BiSn₃Au₃Sb₂ (P1) / DFT-r2SCAN / density of states N(E) averaged over approximately E_F ± 0.4 eV 0.413 states/eV per atom / AuSnSb–AuSnBi mixing energy (R3 endmembers as reference) -1.682 meV per atom
Ni₅MgP₂ (Immm) / HSE03 / density of states N(E) averaged over approximately E_F ± 0.4 eV 0.407 states/eV per atom
In₃PtMg₁₂ (P4/mmm) / DFT-HSE06 / density of states N(E) averaged over approximately E_F ± 0.4 eV 0.368 states/eV per atom
Al₂Ga₂La (I4/mmm), substitutional Ba on the La site, 1 in 9 / DFT-HSE06 / density of states N(E) averaged over approximately E_F ± 0.4 eV 0.379 states/eV per atom